{"formula": "epsilon-GaTe", "case": "atomically thin sheet, 3-layer slab", "xc": "rev-vdW-DF2", "cleavage energy Ecl [J/m2]": 0.23}
{"formula": "tetragonal copper oxide CuO(1 0 1)", "sg": "P4₂/mmc, tetragonal", "case": "slab thickness = 7.7 Å", "xc": "PBE+D3(BJ)", "WF [eV]": 5.38, "experimental value": "CuO (C2/c): work function 5.34 eV (photoemission)"}
{"formula": "Sc2Cd2InGaC4", "sg": "I-42m", "xc": "DFT (r2SCAN)", "highest Gamma-point phonon wavenumber of the calculated cell [cm-1]": 535.5}
{"formula": "beta-Sn₃N₄", "sg": "P6₃/m, hexagonal", "case": "substitutional carbon on the nitrogen site (site 2 of 2), on 1 of 16 sublattice sites", "xc": "DFT (PBE)", "remark": "doubtful: it includes the strain energy of another functional's geometry", "substitution energy [eV]": 2.36}
{"formula": "monoclinic tin silicide SnSi₁₁", "sg": "Cm, monoclinic", "case": "neutral tin-on-silicon antisite defect (site 7 of 11), 36-atom supercell", "xc": "DFT (r2SCAN)", "average outward movement of the atoms coordinating the defect site [Å]": 0.160, "maximum change in position of a host atom [Å]": 0.200}
{"formula": "trigonal ordered GaTe₀.₇₅Se₀.₂₅", "sg": "P3m1, trigonal", "xc": "HSEsol", "calculated largest spacing between adjacent energy levels near the Fermi level [eV]": 0.768, "calculated energy gap between occupied and unoccupied states [eV]": 0.768}
{"formula": "hexagonal Mn₃Sn intermetallic", "sg": "P6₃/mmc, hexagonal", "case": "(0001) slab, slab thickness = 8.6 Å", "xc": "DFT (r2SCAN)", "remark": "doubtful", "WF [eV]": 4.16}
{"formula": "monoclinic YCI", "sg": "C2/m, monoclinic", "case": "atomically thin sheet, 1-layer", "xc": "PBE+D3(BJ)", "average DOS within approximately ±0.2 eV of the Fermi level [states/eV per atom]": 0.284}
{"formula": "orthorhombic tungsten titanium oxide WTiO₄(1 0 0)", "sg": "Imm2, orthorhombic", "case": "slab thickness = 8.0 Å", "xc": "DFT (PBEsol)", "nearest-neighbor distance averaged over all atoms [Å]": 1.822, "film thickness (nucleus to nucleus) [Å]": 6.894, "shortest interatomic distance d_min [Å]": 1.757}
{"formula": "rhombohedral potassium platinum sulfide KPt₂S₃", "sg": "R-3m, rhombohedral", "case": "neutral platinum-on-sulfur antisite defect, 24-atom supercell", "xc": "PBE0@PBE", "calculated largest spacing between adjacent energy levels near the Fermi level [eV]": 2.817, "calculated energy gap between occupied and unoccupied states [eV]": 2.817}
{"formula": "GaAlNAs", "sg": "R3m", "xc": "r2SCAN+rVV10", "average DOS within approximately ±0.4 eV of the Fermi level [states/eV per atom]": 0.119}
{"formula": "rhombohedral ZnMgGe₂O₆", "sg": "R3, rhombohedral", "case": "neutral germanium-on-magnesium antisite defect, supercell size: 40 atoms, reference: pure elements", "xc": "MACE-MPA-0 (machine-learned potential)", "formation energy E_f [eV]": 4.67}